Calculated properties

compound; symmetry; case; method; remark; E − E(Imm2) [meV/atom]
zinc blende SiGe; -; -; LDA (VWN); doubtful: it includes the strain energy of another functional's geometry; -1.28
In2Te3; P3m1, no. 156; -; GGA-PBE; doubtful: it includes the strain energy of another functional's geometry; 196.0
moissanite-6H (SiC); -; initial space group P63mc, form 1; PET-MAD-S 1.6 (machine-learned potential); -; -676.6
SnSi2; I4/mmm; -; GGA-PBEsol; doubtful: it includes the strain energy of another functional's geometry; 179.3
Mg2CdWTe6; Fm-3m, no. 225; -; LDA; doubtful: it includes the strain energy of another functional's geometry; 444.6
ilmenite-type ZnSiO3; -; -; MACE-MPA-0 (machine-learned potential); -; -74.54